First-principles data

SbNbC₂, 2D sheet, -1.2% in-plane uniaxial strain perpendicular to the shortest lattice vector | HSE06@PBE (remark: doubtful) | IP: 6.1 eV